Computed values

1. LiSnBr3 (space group P21/m), +3.38% shear strain between [100] and [010]: r²SCAN strain-induced change in total energy 0.095 meV atom⁻¹, tangential stress 0.035 GPa
2. ordered Ge0.75Si0.25 (space group No. 160), (0001)-plane biaxial strain: -1%: HSE average volume per atom 21.7 Å^3/atom
3. Ti6In2N (space group No. 164): GGA-PBEsol DOS within ~0.2 eV of EF 1.213 states/eV per atom
4. YHfSb (space group No. 129): HSE (remark: without LO-TO splitting) top zone-centre optical mode 181 1/cm